Calculations on an O atom (bonded to 3 Ga; 4.00 Å from the defect) at an O vacancy holding one H (charge -1; as H on metal; the missing O was bonded to 3 Ga; nearest metals Ga at 1.4 Å, Ga at 1.7 Å, Ga at 2.1 Å, Ga at 3.1 Å and Ga at 3.5 Å) in a-Ga2O3 with LAK on r2SCAN geometries (remark: such values missed their lab check; a learned potential made the glass; metals trap two of the electrons) yield a quadrupole coupling C_Q of ¹⁷O of 5.19 MHz. Calculations on the P_Si–B_Si complex in α-quartz silicon(IV) oxide (N↑ − N↓ equivalent to 0 μB at q = 0 and 1 μB at q = -1, higher-lying local minimum at q = 0) with HISS (remark: one charge is never the lowest (negative U); such values missed their lab check) yield a vertical photoionization energy (electron release from charge -1) of 4.52 eV and a vertical emission energy if radiative (hole capture at charge -1) of 4.46 eV. Calculations on atomic Al adsorbed on Al/Co-terminated CoAl(110) precovered with 5.5 P per nm² (0.91 nm² cell) with rev-vdW-DF2 yield a net Bader charge on the adsorbate of 1.40 e, a work function change on adsorption of -0.42 eV and a highest harmonic wavenumber of the adsorbate of 288 cm-1. Calculations on the Y_La–Si_La complex in hexagonal lanthanum(III) oxide (charge 0, spin 1/2, about Cs symmetry, nucleus: Y with 7 O at 2.19 to 2.96 Å and 1 Si at 3.19 Å, part of the defect and with the most spin) with r2SCAN on HSE06 geometries (remark: this charge is never the stable one; the isotropic part lacks core polarization) yield an isotropic ⁸⁹Y hyperfine coupling a of -12.8 MHz and an axial ⁸⁹Y hyperfine coupling b (A∥ = a + 2b) of -0.87 MHz. With ωB97X-D3(BJ), we obtain for gaseous Mo(CH3O)2Cl3 a dipole moment of 4.25 D. With r2SCAN+rVV10, we obtain for a W atom (bonded to 6 F, and to Al of the surface) of intact adsorbed WF6 on clean Al(111) surface (at a coverage of 0.91/nm²) (remark: partly dissociated, with a bond stretched by over 18%; at best metastable, as a reacted form is lower) a shortest bond length W-F of 1.84 Å, a longest bond length W-F of 2.33 Å, a bond length W-Al (to the surface) of 2.75 Å and a height above the adsorbate-free surface's top heavy atom of 2.6 Å. Calculations on a single Sb adatom on Si(100)-(2×1), with one Cl on each dimer atom with transition-state theory on r2SCAN+rVV10 (remark: this method missed its lab check on barriers; the adatom is metastable, as it's lower once it enters or rearranges the surface; only a scale, as the barrier is under 3 kT) yield a rate per path of hopping in the easiest direction (25 °C) of 1.4e+11 s⁻¹, a rate per path of hopping in the easiest direction (100 °C) of 1.9e+11 s⁻¹, a rate per path of hopping in the easiest direction (250 °C) of 2.6e+11 s⁻¹ and a rate per path of hopping in the easiest direction (400 °C) of 3e+11 s⁻¹. With r2SCAN+rVV10, we obtain for a single Nb adatom on bare ZrN(100) (remark: this method missed its lab check on barriers; the program warned about an electronic state) a hopping diffusion barrier in the easiest direction of 1.253 eV.